DFT results

In9LaY2 (space group #123) / r2SCAN meta-GGA / average imaginary part of the interband relative permittivity (800–2500 nm) 38
B2BaFe2O7 (space group #155) / r2SCAN+U / electron DOS mass mde 26 m0 / effective density of states for electrons at T = 300 K 3.4e+21 cm^-3 / separation between the lowest conduction band and the next one of the same spin 0.00 eV / effective mass of a hole (m*h) 9.5 m0 / effective hole mass for density of states calculations 9.5 m0 / effective density of states for holes at T = 300 K 7.4e+20 cm^-3
Hf6AlBi2 (space group P-62m) / r2SCAN meta-GGA / imaginary part of the dielectric constant due to interband transitions at 0.5 eV 23 / imaginary part of the dielectric constant due to interband transitions at 0.75 eV 27 / imaginary part of the dielectric constant due to interband transitions at 1 eV 35 / imaginary part of the dielectric constant due to interband transitions at 1.25 eV 35 / imaginary part of the dielectric constant due to interband transitions at 1.5 eV 27 / imaginary part of the dielectric constant due to interband transitions at 2 eV 26
Sc4Ag3In2 (space group C2/m) / r2SCAN meta-GGA / formation energy from the elements -0.3 eV per atom
Ca2Pt7ScSi3 (space group #119) / r2SCAN meta-GGA / DOS at EF with SOC 0.24 per eV per atom / cohesive energy with SOC 5.56 eV per atom
ZrNi2Au (space group I-4m2) / r2SCAN meta-GGA / cell volume per atom 15 Å³ per atom
MoTa7 (space group #65) / r2SCAN meta-GGA / Vzz at the Mo nucleus -0.62 ×10²¹ V/m² / EFG asymmetry (Mo) 0.45 / absolute value of eQV_zz/h at the molybdenum nucleus 0.331 MHz / highest nuclear quadrupole resonance frequency of molybdenum 0.096 MHz
AsCl4Hg3InS (space group #186) / r2SCAN+rVV10 / first-neighbor distance r(In–Cl) 2.36 Å / first-neighbor distance r(Hg–S) 2.43 Å / first-neighbor distance r(Hg–As) 2.48 Å
Ba5P6Sn2 (space group #55) / HSE06 hybrid DFT / calculated minimum vertical gap between the valence and conduction bands 0.79 eV / bandgap calculated with spin–orbit coupling (SOC) 0.78 eV / calculated spin-orbit-corrected direct band-gap energy 0.78 eV
K2Pr2IrO7 (space group R-3c) / r2SCAN meta-GGA / avg. Bader vol. (K) 17.8 Å³ / avg. Bader vol. (Pr) 17.4 Å³ / avg. Bader vol. (Ir) 10.3 Å³ / avg. Bader vol. (O) 14.1 Å³
At5Ba5Bi (space group #12) / r2SCAN+rVV10 / bulk resistivity times mean free path along the axis where the product is largest 56.1 ×10⁻¹⁶ Ω m²
scheelite-type CaO4Se / r2SCAN meta-GGA / per-atom electron population of the occupied Se(4p) states 1.4 / occupied Se 4p band center relative to the valence band maximum -5.38 eV / per-atom electron population of the occupied O(2p) states 5.0 / occupied O 2p band center relative to the valence band maximum -2.16 eV